Computed values

| crystal | case | theory | remark | result |
|---|---|---|---|---|
| F/ZrN(100) with 19.1 F atoms nm⁻² adsorbed on the originally clean surface | 0.84 nm² slab cell | r2SCAN+rVV10 | a rebuilt layer, which a real surface needn't reach; the slab may be too thin | mean net atomic charge (Bader) of added F with 2 Zr neighbors -0.74 e; d(F-Zr), mean for added F bonded to 2 Zr 2.131 Å |
| Si(111), with one Cl on each top Si atom | one impact of a neutral 50 eV Ar atom, incident along the normal, aimed at a point 0.1 Å from the highest Si atom, on a line that passes 0.10 Å from Cl 2.1 Å above the top and 0.10 Å from Si at the top, slab at 0 K | r2SCAN molecular dynamics | not checked against measurements; the slab is thin for this impact; one trajectory, not a mean | number of lost slab bonds between the atoms that remain, after relaxing 5; number of new bonds in the slab between the atoms that remain, after relaxing 6 |